compound & symmetry & theory & elastic Debye temperature [K] \\
\hline
SiGe & I-4m2 & GFN1-xTB (tight binding) & 385.0 \\